Simulation summary

CaSc2S4 (space group Pnma) was studied in r2SCAN+rVV10, where its bulk modulus equals 79 GPa.
Within a calculation of the electrons' pair interaction (RPA screening on LDA's bands, with Morel-Anderson retardation), Sc3Se2S2 (space group C2/m) is found to have a Coulomb repulsion μ* for phonons of 25 meV of 0.10.
Within DFT-HSE06, As₂TeS₂ (space group R3̄m, No. 166) is found to have a computed least direct gap of 1.01 eV.
the manganese iron germanide Mn₄FeGe (space group C2/m, No. 12) was studied in DFT-r2SCAN, where its bulk modulus equals 92 GPa.